Simulation summary

Calculations on trigonal Cd1 Hg1 Mg1 S3 (space group P3m1) with WC yield a theoretical direct gap Eg,dir of 0.666 eV.
With vdW-DF-cx, we obtain for orthorhombic In1 Pd2 Sr1 (space group Pmma) (+2% (001) biaxial strain, out-of-plane dimension fixed) a density of states N(E) averaged over approximately EF ± 0.2 eV of 0.410 states/eV per atom.
Calculations on MoCr4Mg (space group F-43m) with PET-OMat-S (machine-learned potential) yield a GH of 88.46 GPa, a Hill Young's modulus EH of 229.4 GPa, a second-order elastic constant C11 of 290.9 GPa, a second-order elastic constant C12 of 136.4 GPa, a second-order elastic constant C44 of 96.84 GPa and a polycrystalline Poisson's ratio ν (Hill average) of 0.297.
With HSE06+D3, we obtain for orthorhombic Cl4 Os1 (space group Cmmm) (+2% equibiaxial strain in (001)) a net spin moment of 0.00 Bohr magnetons per atom.